{"compound": "orthorhombic HfNbRuCu", "space_group": "Pmmm", "method": "BEEF-vdW", "near-Fermi-level density of states (DOS, window half-width ≈ 0.2 eV) [states/eV per atom]": 0.632, "⟨vF⟩ [10⁵ m/s]": 4.431}
{"compound": "Mg2Cu2AsP", "space_group": "Imma", "method": "rMS-RPBEl", "ΔEf [eV atom⁻¹]": -0.39}